Simulation summary

With GGA-PBEsol, we obtain for NiAs-type aluminum monophosphide (remark: without LO-TO splitting) a maximum zone-center phonon frequency (no LO-TO splitting) of 436 cm-1.

Calculations on tetragonal ordered Mn2FeGe0.5Si0.5 (space group P-4m2) (at 4 GPa) with PET-OMat-S (machine-learned potential) (remark: without LO-TO splitting) yield a maximum zone-center phonon frequency (no LO-TO splitting) of 364 cm-1.

With PET-MAD-S 1.6 (machine-learned potential), we obtain for cubic TiV2Ru (space group F-43m) (at 6 GPa) (remark: without LO-TO splitting) a maximum zone-center phonon frequency (no LO-TO splitting) of 287 cm-1.

With GGA-PBEsol, we obtain for trigonal BaMg2O3 (space group P-3m1) (remark: without LO-TO splitting) a maximum zone-center phonon frequency (no LO-TO splitting) of 553 cm-1.

Calculations on tetragonal AgIr7 (space group P4/mmm) (-1% biaxial strain in the (110) plane) with PET-OMat-S (machine-learned potential) (remark: without LO-TO splitting) yield a maximum zone-center phonon frequency (no LO-TO splitting) of 203 cm-1.

Calculations on V3Ni2 (space group I4/mmm) (+2% uniaxial strain along [001]) with MEAM (force field) (remark: without LO-TO splitting) yield a maximum zone-center phonon frequency (no LO-TO splitting) of 370 cm-1.

Calculations on monoclinic Ti2MoS5Se (space group Cm) with r2SCAN+D3(BJ) (remark: without LO-TO splitting) yield a maximum zone-center phonon frequency (no LO-TO splitting) of 405 cm-1.

With HSE, we obtain for tetragonal NbCu3 (space group P4/nmm) (remark: without LO-TO splitting) a maximum zone-center phonon frequency (no LO-TO splitting) of 238 cm-1.